DFT results

Q: What does DFT (r2SCAN) give for WAlB (Cmcm)?
A: The bulk modulus is 245 GPa.

Q: What does DFT (r2SCAN) give for Bi2Mg4O9 (P-3c1, no. 165)?
A: The bulk modulus is 141 GPa.

Q: What does r²SCAN+rVV10 give for ScSeBr (Pmmn, no. 59)?
A: The bulk modulus is 29 GPa.

Q: What does DFT (r2SCAN) give for La2HfO2N2 (Pbam, no. 55)?
A: The bulk modulus is 162 GPa.